Calculated properties

regular Ga-O bond near the a-HfO2/a-InGa3Zn2O8 interface, 2.2 Å into the amorphous InGa3Zn2O8 from interface 1, total charge 0, reaction: Ga-O + NH3 → Ga-NH2 + H-O by r2SCAN+rVV10 (remark: one path at one site in one model; more than one step, with one saddle converged; not checked against measurements) → relative energy of the transition state (zero: separated neutral site and NH3 gas molecule) 0.99 eV